DFT results

formula	symmetry	case	method	remark	result
monoclinic OsLiCl₆	C2/m	neutral H interstitial, supercell size: 32 atoms	rVV10	doubtful	total spin moment per cell 0.068 Bohr magnetons; largest local magnetic moment (spin contribution) 1.565 Bohr magnetons
alpha-SrSiO₃	-	Na incorporated on the Sr sublattice (site 2 of 2), 1 out of 6	optB88-vdW	-	total spin moment per cell 0.993 Bohr magnetons; largest local magnetic moment (spin contribution) 0.093 Bohr magnetons
rhombohedral Al₂In₃N₅	R-3m	neutral vacant In site (site 1 of 2), supercell size: 40 atoms	LDA	doubtful	total spin moment per cell 0.399 Bohr magnetons; largest local magnetic moment (spin contribution) 0.038 Bohr magnetons
orthorhombic PdNaKS₂	Cmc2₁	neutral vacant Na site, supercell size: 50 atoms	r²SCAN	-	total spin moment per cell 0.991 Bohr magnetons; largest local magnetic moment (spin contribution) 0.073 Bohr magnetons
orthorhombic Cu₂AgPS₄	Pmn2₁	Pd incorporated on the Cu sublattice, 25% Pd-doped	GGA-PBEsol	doubtful	total spin moment per cell 0.498 Bohr magnetons; largest local magnetic moment (spin contribution) 0.165 Bohr magnetons
SrLaFeSnO6	Pc	neutral Sn-on-Sr antisite, 40-atom cell	WC	not the ground state	total spin moment per cell 20 Bohr magnetons; largest local magnetic moment (spin contribution) 4.015 Bohr magnetons
wurtzite ZnTe	-	Hf incorporated on the Zn sublattice, 1 out of 18	GGA-PBEsol	doubtful: the moment doesn't fit the electron count, so bands are partly filled on this k-mesh	total spin moment per cell 1.5 Bohr magnetons; largest local magnetic moment (spin contribution) 0.684 Bohr magnetons
orthorhombic Al₃GaP₃As	Amm2	neutral Ga-on-As antisite, supercell size: 32 atoms	TM	doubtful: the moment doesn't fit the electron count, so bands are partly filled on this k-mesh	total spin moment per cell 1.333 Bohr magnetons; largest local magnetic moment (spin contribution) 0.239 Bohr magnetons
trigonal HgScCsF₆	P312	neutral H interstitial, supercell size: 27 atoms	r2SCAN+D3(BJ)-ATM	-	total spin moment per cell 1 Bohr magnetons; largest local magnetic moment (spin contribution) 0.310 Bohr magnetons
AsSeCl	-	neutral vacant Cl site in a sheet, supercell size: 36 atoms	GGA-PBEsol	doubtful	total spin moment per cell 0.967 Bohr magnetons
LiLuSTe	P3m1	I substituting for Te, 1 in 9	SCAN+rVV10	doubtful: the moment doesn't fit the electron count, so bands are partly filled on this k-mesh	total spin moment per cell 0.759 Bohr magnetons; largest local magnetic moment (spin contribution) 0.047 Bohr magnetons
tetragonal CaSiN₂	I-42d	neutral vacant Ca site, supercell size: 64 atoms	MGGAC	-	total spin moment per cell 2 Bohr magnetons; largest local magnetic moment (spin contribution) 0.148 Bohr magnetons